{"compound": "Sr3CaMn2O5S2", "space_group": "I-4m2", "method": "r2SCAN", "E above hull [meV per atom]": 92, "cohesive energy (E_coh) [eV per atom]": 5.12, "calculated density [g cm⁻³]": 4.30}
{"compound": "Nd4Rh4Ge3", "space_group": "C2/c", "method": "r2SCAN", "Ge 4p orbital occupancy per atom": 2.9, "EF-referenced center of mass of the occupied Ge 4p partial DOS [eV]": -3.00}
{"compound": "C10H13BrO2", "space_group": "#4", "method": "r2SCAN+rVV10 shifted to the HSE06 gap", "principal refractive index at 589 nm (axis close to the bc-plane normal)": 1.62, "refractive index along the b axis at 589 nm": 1.68, "index of refraction at 589 nm for light polarized 7° from the c-axis": 1.87}
{"compound": "Co2Fe", "space_group": "#65", "method": "r2SCAN", "bare conduction-electron plasma energy Ep [eV]": 7.38, "smallest eigenvalue of the unscreened plasma frequency tensor [eV]": 7.03, "lowest plasmon energy [eV]": 15.73, "negative of the ratio of the real to the imaginary part of the permittivity at 633 nm": 0.06, "solar absorptance of an opaque sample [%]": 33, "VLT (10 nm film) [%]": 25}
{"compound": "Y3PdSe2", "space_group": "Fddd", "method": "r2SCAN", "ρλ product along the least favorable axis [×10⁻¹⁶ Ω m²]": 45.6}
{"compound": "Hg3Rb2S8Sn2", "space_group": "#14", "system": "119Sn Mössbauer effect", "method": "r2SCAN+rVV10", "Sn isomer shift δ (vs. CaSnO3 or SnO2) [mm/s]": 1.31, "Sn quadrupole splitting [mm/s]": 0.60, "principal component of the electric field gradient at the tin site [×10²¹ V/m²]": -6.48, "η of the EFG at Sn": 0.87}
{"compound": "Ac2Au4Si3Zn", "space_group": "#115", "method": "r2SCAN", "absorption cross section per unit volume of a small sphere in water from 400 to 700 nm [μm²/μm³]": 17, "absorption cross section per unit volume of a small sphere in water from 700 to 1350 nm [μm²/μm³]": 7.9}
{"compound": "kanonaite (AlMnO5Si)", "method": "r2SCAN+U", "bulk-to-shear modulus ratio": 1.80, "longitudinal sound velocity vL [km/s]": 8.29, "transverse speed of sound [km/s]": 4.69, "average acoustic velocity [km/s]": 5.21, "Debye temperature [K]": 687, "minimum lattice thermal conductivity κ_min [W m-1 K-1]": 1.9}
{"compound": "Cu2O4Zn", "space_group": "#141", "method": "HSE06", "calculated lowest direct bandgap [eV]": 2.39, "calculated fundamental gap including spin–orbit effects [eV]": 2.27}
{"compound": "Ag4SbSn", "space_group": "#99", "method": "r2SCAN", "bare conduction-electron plasma energy Ep [eV]": 6.02, "smallest eigenvalue of the unscreened plasma frequency tensor [eV]": 5.08, "lowest plasmon energy [eV]": 11.54, "negative of the ratio of the real to the imaginary part of the permittivity at 633 nm": 0.25, "solar absorptance of an opaque sample [%]": 30, "VLT (10 nm film) [%]": 21}
{"compound": "KLiPuO3", "space_group": "P21/m", "method": "HSE06", "calculated lowest direct bandgap [eV]": 2.86}
{"compound": "BrCl4K5", "space_group": "#166", "method": "r2SCAN+rVV10", "E above hull [meV per atom]": 2, "cohesive energy (E_coh) [eV per atom]": 3.36, "calculated density [g cm⁻³]": 2.22}
{"compound": "Al3MnTi2", "space_group": "#194", "method": "r2SCAN", "mean atomic volume [Å³ per atom]": 15.6}
{"compound": "Au2InSbSe4", "space_group": "#1", "method": "r2SCAN+rVV10", "energy offset between the first and second valence bands [eV]": 0.59}
{"compound": "CaO4Ti2", "space_group": "#62", "method": "r2SCAN+U", "principal component of the electric field gradient at the calcium site [×10²¹ V/m²]": -1.03, "η of the EFG at Ca": 0.63, "abs(CQ) for Ca [MHz]": 1.01, "highest ν_NQR(Ca) [MHz]": 0.208}
{"compound": "Co8RhSe8", "space_group": "#225", "method": "r2SCAN", "remark": "metallic, and in good metals electrons carry most of the heat", "bulk-to-shear modulus ratio": 1.39, "longitudinal sound velocity vL [km/s]": 4.50, "transverse speed of sound [km/s]": 2.73, "average acoustic velocity [km/s]": 3.02, "Debye temperature [K]": 350, "minimum lattice thermal conductivity κ_min [W m-1 K-1]": 0.84}
{"compound": "FeMo4Ta5", "space_group": "#123", "method": "r2SCAN+SOC", "orbital magnetic moment of iron with spins along c [μ_B]": 0.077, "Fe orbital magnetic moment (spin quantization axis along a) [μ_B]": 0.070}
{"compound": "CoNi9Sb2", "space_group": "#123", "method": "r2SCAN", "principal component of the electric field gradient at the cobalt site [×10²¹ V/m²]": -6.27, "η of the EFG at Co": 0.00, "abs(CQ) for Co [MHz]": 63.7, "highest ν_NQR(Co) [MHz]": 13.6, "principal component of the electric field gradient at the antimony site [×10²¹ V/m²]": 2.26, "η of the EFG at Sb": 0.00}
{"compound": "BC4LiO8", "space_group": "#62", "method": "r2SCAN shifted to the HSE06 gap", "absorption threshold for vertical transitions at α = 1 μm⁻¹ [eV]": 5.43, "calculated onset–gap separation (E_onset − E_gap) [eV]": 0.16, "absorption threshold for vertical transitions at α = 10 μm⁻¹ [eV]": 6.08, "direct optical absorption coefficient α at λ = 589 nm [per μm]": 0.00, "theoretical maximum power conversion efficiency of a 0.5 μm thick solar cell from direct absorption [%]": 0.0}
{"compound": "Ag5Mg6Zn", "space_group": "#10", "method": "r2SCAN", "ε″ (interband, 3 eV)": 3.5, "ε″ (interband, 5 eV)": 2.1}
{"compound": "BrOSeU", "space_group": "#160", "method": "r2SCAN+rVV10", "valence band effective density of states Nv at 300 K [cm^-3]": 3e+20, "separation of the two highest valence bands in the VBM spin channel [eV]": 0.23, "energy separation between the spin-up and spin-down valence-band maxima [eV]": 0.16}
{"compound": "Ca2Ga3Mn", "space_group": "#194", "method": "r2SCAN", "highest spin moment in any atom-centred sphere [μ_B]": 3.78, "energy change from the most favourable altermagnetic order to the most favourable competing order [meV per magnetic atom]": -39}
{"compound": "CuOSbTe", "space_group": "#57", "system": "121Sb Mössbauer effect", "method": "r2SCAN", "average Mössbauer isomer shift (IS) referenced to InSb [mm/s]": -6.04}
{"compound": "C7H8O5", "space_group": "#15", "method": "r2SCAN+rVV10 shifted to the HSE06 gap", "n(0)": 1.62, "ε∞": 2.62, "589 nm refractive index": 1.63, "birefringence in the long-wavelength limit": 0.149, "refractive-index anisotropy at 589 nm": 0.157, "Abbe number": 55}
{"compound": "Gd11In9Ni4", "space_group": "#65", "method": "r2SCAN", "orbital-resolved DOS at EF for Gd 5d (eV⁻¹ per Gd atom)": 0.52, "orbital-resolved DOS at EF for Gd 4f (eV⁻¹ per Gd atom)": 0.034, "orbital-resolved DOS at EF for Ni 3d (eV⁻¹ per Ni atom)": 0.24, "orbital-resolved DOS at EF for In 5s (eV⁻¹ per In atom)": 0.029, "orbital-resolved DOS at EF for In 5p (eV⁻¹ per In atom)": 0.29}
{"compound": "NiS5V2", "space_group": "#63", "method": "r2SCAN+rVV10", "calculated density [g cm⁻³]": 3.80}
{"compound": "Ba4Lu6O13", "space_group": "#45", "method": "r2SCAN", "me* (DOS) [m_e]": 0.51, "effective conduction band density of states (300 K) [cm^-3]": 9e+18, "CB1–CB2 separation [eV]": 0.92, "mh* [m_e]": 1.2, "hole density-of-states effective mass [m_e]": 2.2, "valence band effective density of states Nv at 300 K [cm^-3]": 8.3e+19}
{"compound": "Sb3SiTi5", "space_group": "#193", "method": "r2SCAN", "remark": "metallic, and in good metals electrons carry most of the heat", "bulk-to-shear modulus ratio": 1.61, "longitudinal sound velocity vL [km/s]": 5.88, "transverse speed of sound [km/s]": 3.43, "average acoustic velocity [km/s]": 3.80, "Debye temperature [K]": 435, "minimum lattice thermal conductivity κ_min [W m-1 K-1]": 1.0}
{"compound": "FeNiRhTi", "space_group": "#47", "method": "r2SCAN", "mean atomic volume [Å³ per atom]": 12.8}
{"compound": "MgRu6Si5", "space_group": "#71", "method": "r2SCAN", "ε′(633 nm)": 9.3, "optical dielectric constant (imaginary part, 633 nm)": 7.0}
{"compound": "Ga2Mg6Pt", "space_group": "#189", "method": "r2SCAN", "ε′(633 nm)": -24, "optical dielectric constant (imaginary part, 633 nm)": 28}
{"compound": "Cl8Na2PaPb", "space_group": "#10", "method": "r2SCAN+rVV10", "heat of formation [eV per atom]": -1.99}